Simulation summary

We ran a calculation of effective masses (r2SCAN on HSE06's structure, without spin-orbit coupling) on ordered Ge0.5Si0.5S2 (I-4, no. 82) and found that its holes' distance to the next band at their edge is 0.55 eV.

When Bi2Mg2Te5 (P-3m1, no. 164) is calculated with r2SCAN meta-GGA, the holes' distance to the next band at their edge is 0.84 eV.

When Bi2GeS4 (R-3m) is calculated with r2SCAN meta-GGA, the holes' distance to the next band at their edge is 1.10 eV.

When ZrGeTe4 (Cmc21, no. 36) is calculated with r2SCAN meta-GGA, the holes' distance to the next band at their edge is 0.20 eV.

When wurtz-stannite Li2CdGeS4 is calculated with a calculation of effective masses (r2SCAN on HSE06+D3's structure, without spin-orbit coupling), the holes' distance to the next band at their edge is 0.08 eV.

We ran r2SCAN meta-GGA on Bi2Se2S (R-3m, no. 166) and found that its holes' distance to the next band at their edge is 1.37 eV.

We ran a calculation of effective masses (r2SCAN on HSE06's structure, without spin-orbit coupling) on ordered Mg0.8Hg0.2S (Cmc21, no. 36) and found that its holes' distance to the next band at their edge is 0.03 eV.

When ordered CdSe0.25S0.75 (Pmn21, no. 31) is calculated with a calculation of effective masses (r2SCAN on HSE06+D3's structure, without spin-orbit coupling), the holes' distance to the next band at their edge is 0.01 eV.

We ran r2SCAN meta-GGA on Pb3TeSe2 (P-3m1, no. 164) and found that its holes' distance to the next band at their edge is 0.92 eV.

When CsInP2S7 (C2, no. 5) is calculated with a calculation of effective masses (r2SCAN on HSE06's structure, without spin-orbit coupling), the holes' distance to the next band at their edge is 0.23 eV.

When Sr3Al3N5 (P-1, no. 2) is calculated with a calculation of effective masses (r2SCAN on HSE06's structure, without spin-orbit coupling), the holes' distance to the next band at their edge is 0.23 eV.

We ran r2SCAN meta-GGA on LiTl3O2 (C2/m, no. 12) and found that its holes' distance to the next band at their edge is 0.71 eV.